Computed values

Crystal & System & Method & Remark & Result \\
\hline
loss of one H atom from adsorbed HCOOH to the Mo(321) surface, leaving HCOO* and H*, at a CH$_{2}$CHCH$_{2}$ precoverage of 2.7 per nm² & 1.11 nm² of surface per periodic cell & harmonic transition-state theory on rev-vdW-DF2 & this method missed its lab check on clean surfaces' barriers & log10 k$_{fwd}$ (s⁻¹) at 200 °C 11.8; log10 k$_{fwd}$ (s⁻¹) at 300 °C 12.0; log10 k$_{fwd}$ (s⁻¹) at 400 °C 12.1; log10(k$_{rev}$/s⁻¹) at 300 °C, per site at unit coverages -0.5 \\
the reaction CCCH2CHC(O)O* + O* → CCCH2CC(O)O* + OH* on Ir(100) & - & harmonic transition-state theory on optB88-vdW//rev-vdW-DF2 & the same calculation in rev-vdW-DF2 missed its lab check on barriers & base-10 logarithm of the per-site forward rate constant in s⁻¹ at 200 °C and unit coverages 1.2; base-10 logarithm of the per-site forward rate constant in s⁻¹ at 300 °C and unit coverages 3.4; base-10 logarithm of the per-site forward rate constant in s⁻¹ at 400 °C and unit coverages 4.9; log10(k$_{rev}$/s⁻¹) at 300 °C, per site at unit coverages 0.8 \\